{"formula": "a-InGaZnO4 obtained at a quenching rate of 3 K ps⁻¹", "case": "Zn atom (bonded to 4 O at 1.96 to 2.03 Å), pristine, quenched model 6", "xc": "r²SCAN with semicore states", "remark": "such values missed their lab check; a learned potential made the glass", "⁶⁷Zn quadrupole coupling constant (C_Q) [MHz]": 8.1}
{"formula": "MoO2F2 on Mo(110) with 10.7 preadsorbed O atoms per nm²", "case": "surface cell area 1.12 nm²", "xc": "r²SCAN+rVV10//rev-vdW-DF2", "remark": "the same calculation in rev-vdW-DF2 missed its lab check on clean surfaces; the layer rearranges into a higher form than its reference, and a lower one may exist; it may split as it lands; the layer has a lower arrangement that the search missed", "adsorption energy difference from the bare surface (positive if weaker) [eV]": 1.59}
{"formula": "A-lanthanum oxide", "case": "H interstitial defect neighboring an Y substitutional on La, q = 0, S = 1/2, approximate Cs symmetry", "xc": "PBEsol on HSE06 geometries", "remark": "this charge is never the stable one", "total spin population on the H atoms [electrons]": 0.54, "total spin population on the La atoms [electrons]": 0.03, "total spin population on the O atoms [electrons]": 0.43, "total spin population on the Y atoms [electrons]": 0.00}
{"formula": "α-cristobalite SiO2(101) surface with a single-silanol density of 4.9 nm⁻²", "case": "reaction O-Mn(iPr-amd)* + H2S → O-Mn(SH)* + HiPr-amd (co-reactant's ligand exchange; following O-H* + Mn(iPr-amd)2 → O-Mn(iPr-amd)* + HiPr-amd; the grafted Mn is bonded to one O and one OH of the surface; iPr-amd = N,N'-diisopropylacetamidinato), 1.63 nm² surface cell", "xc": "r²SCAN+rVV10", "Bader charge of the reacting Mn atom at the transition state [e]": 1.44, "Bader charge of the reacting S atom at the transition state [e]": -0.27, "Bader charge of the reacting H atom at the transition state [e]": 0.22}